formula; space group; case; theory; remark; result
hydroxylated wurtzite ZnO(0001), with 5.6 bridging OH per nm²; -; "surface Zn atom (bonded to 4 O; 1.2 Å below the adsorbate-free surface's top heavy atom; one of 3 alike) beside the adsorbed product of the step O-H* + GaEt3 → O-GaEt2* + C2H6, coverage 0.92 per nm²"; r²SCAN on r²SCAN+rVV10 geometries; "the slab has an unscreened polarization field; the product may have lower forms"; "ground-state q_Bader(Zn) 1.29 e; q_Bader(Zn) with the core hole (hole charge included) 1.85 e; full span of initial-state Zn 2p3/2 XPS shifts within the set of like atoms (highest − lowest) 0.33 eV"
clean (0001) surface of ruthenium; -; "reaction Si(nPr)(OMe)3 → C6H15O3Si* + H* (by C-H scission; Si(nPr)(OMe)3 = trimethoxy(propyl)silane), supercell area of 1.01 nm²"; optB88-vdW//r²SCAN+rVV10; r2SCAN+rVV10 missed its lab check on barriers; "activation barrier from the adsorbed state 0.65 eV; transition-state energy relative to the separated reactants -0.93 eV"
bare cubic TaN(100), distorted; -; "surface Ta atom (bonded to 5 N, and to Cl of the adsorbate; 0.6 Å below the adsorbate-free surface's top heavy atom; one of 2 alike) beside reacted SiH2Cl2 (split into ClH2Si (on Ta) and Cl (on Ta)), coverage 0.65 per nm²"; PBEsol ΔSCF on r²SCAN+rVV10 geometries; "its lab check passed, but had no case like this; the thin slab distorts; the surface is metastable, as it has a lower form; the slab is probably too thin, so it may be 0.4 eV off; other products may be lower"; tantalum 4f7/2 core-electron binding energy shift (ΔCEBE) from the same level in the substrate -0.11 eV
a 4-atom Ru cluster on α-cristobalite SiO2(101) with 4.9 NH2 per nm²; -; lowest form found, unreacted with the surface; HSE06+D3(BJ)//r²SCAN+rVV10; "the same calculation in r2SCAN+rVV10 missed its lab check; may include a change of the surface itself; the surface is metastable, as it has a lower form; the flat form isn't level"; "binding energy per atom relative to free atoms (positive = bound) 2.63 eV; dissociation energy into adsorbed 2-atom and 2-atom clusters 1.72 eV"
ordered In0.75Al0.25As; No. 215; interstitial molybdenum, ordered structure, atoms exchanged with the bulk elements; r²SCAN+rVV10 with HSE06 band edges; "a lower state may be missing; not checked against measurements"; "formation energy with the Fermi level at midgap 3.36 eV; favored charge state for the Fermi level at the gap center 2 e"
Mo; Im-3m; free-standing 1.1 nm thick (100) film, 7 atomic layers, with 10.1 Cl atoms/nm² adsorbed in an ordered layer on the top face, 300 K, current along [001]; RPBE on rescaled r²SCAN geometries; "not checked against measurements; the adsorbed atoms are so close that they probably repel and overlap"; "ballistic conductance per width G/W at -0.2 eV relative to the Fermi level 11.7 G₀/nm; ballistic conductance per width G/W at -0.1 eV relative to the Fermi level 12.2 G₀/nm; ballistic conductance per width G/W at +0.1 eV relative to the Fermi level 12.9 G₀/nm; ballistic conductance per width G/W at +0.2 eV relative to the Fermi level 13.0 G₀/nm"
amorphous Si3N4 surface with 4.3 NH2 nm⁻² and 4.3 NH nm⁻²; -; "reaction N-H* + MoCl5 → N-MoCl4* + HCl at a full inhibitor layer of pivalic acid (bound by tBuCOOH + NH2* → C5H9O2* + NH3; 3.4 per nm²), less one molecule per cell,, supercell area of 1.16 nm²"; r²SCAN+rVV10; "not checked against measurements; from a constrained structure, not a true saddle; its edge-sharing tetrahedra may be unusually reactive; one patch of a glass that a learned potential made; the slab has a lower form; the true top may be higher"; "transition-state energy relative to the separated reactants -0.79 eV; activation barrier from the adsorbed state 0.35 eV; ETS(inhibited) − ETS(uninhibited), each at its best site 0.21 eV"
Si2N2O; Cmc21; Zn on Si's site, charge 0, spin 1, about C1 symmetry, nucleus: N with 2 Si at 1.73 to 1.74 Å and 1 Zn at 1.99 Å, with the most spin, mean of 2 alike; PBEsol on HSE06 geometries; -; "¹⁴N isotropic hyperfine coupling constant 8.05 MHz; axial part b of the ¹⁴N hyperfine interaction (A∥ = a_iso + 2b) 12.6 MHz; quadrupolar coupling constant CQ for nitrogen-14 2.79 MHz; spin density integrated over the atom's Voronoi cell 0.566 electrons"
Rh; No. 225; tungsten substitutional; LAK + defect scattering theory; -; specific residual resistivity (dilute limit) 2.44 μΩ cm per at.%
amorphous Ga2O3 (a-Ga2O3); -; "O atom (bonded to 4 Ga; 3.89 Å from the defect) at an O vacancy (charge 0; the missing O was bonded to 3 Ga; nearest metals Ga at 1.5 Å, Ga at 1.7 Å, Ga at 2.2 Å, Ga at 3.3 Å and Ga at 3.5 Å)"; r2SCAN; "not checked against measurements; a learned potential made the glass; with the core hole its sign may differ"; "initial-state O 1s binding energy relative to the average for oxygen in the defect-free film 0.69 eV; O 1s binding energy shift in the initial-state approximation, relative to the same atom without the defect 0.03 eV"
gaseous Al(MeCp)Me2; -; name: dimethyl(methylcyclopentadienyl)aluminium; ωB97X-D3(BJ); -; "distance from the Al centre to the nearest ligand C atom 1.973 angstrom; largest Al–C separation between centre and ligand 2.354 angstrom; ∠C–Al–C 110 degrees; smallest C-Al-MeCp angle 122 degrees; largest C-Al-MeCp angle 128 degrees"
an O vacancy holding one H in amorphous In-Ga-Zn oxide (In:Ga:Zn = 5:1:6); -; charge +1, with H bonded to Zn at 1.75 Å, In at 1.89 Å, and 2.82 Å from the nearest O; r2SCAN; "a learned potential made the glass; this method's wavenumbers just missed their lab check"; "highest-frequency H vibrational mode (harmonic) 1400 cm^-1; Bader charge of H -0.43 e"
Ir; No. 225; freestanding (100) thin film (t = 1.16 nm), 6 layers of atoms, upper face decorated with ordered hydrogen adatoms at an areal density of 6.7 nm⁻²; r2SCAN; -; density of states at the Fermi energy per conductor atom 0.942 states/(eV atom)
a-In–Ga–Zn–O with cation ratio In:Ga:Zn = 2:1:2; -; "O atom (bonded to 1 In and 3 Zn; 2.89 Å from the defect) at interstitial H (charge +1; as a hydroxyl; nearest metals In at 2.6 Å, In at 2.7 Å, Zn at 2.7 Å, Zn at 2.8 Å and Zn at 3.0 Å)"; HSE06 on r²SCAN geometries; "such values missed their lab check; a learned potential made the glass"; ¹⁷O QCC (C_Q) 1.52 MHz
WSi2; I4/mmm; Cu migration by the vacancy mechanism, on Si's site, paired with a vacancy of Si, rich limits set by the pure elements or spontaneous vacancies, ignoring other compounds; optB86b-vdW on r²SCAN geometries; "the same calculation in r2SCAN missed its lab check; may not be converged with the cell's size; diffusion in real samples may be far faster"; "activation energy of diffusion with equilibrium vacancies, W-rich 2.52 eV; activation energy of diffusion with equilibrium vacancies, Si-rich 2.98 eV"
Mo(NH)* → MoN* + H* on the Mo/N-terminated β-Mo2N(001) surface; -; -; harmonic transition-state theory on rev-vdW-DF2; "this method missed its lab check on barriers; the program warned about an electronic state"; "log10(kf/s⁻¹) at 200 °C 4.5; log10(kf/s⁻¹) at 300 °C 6.0; log10(kf/s⁻¹) at 400 °C 7.0"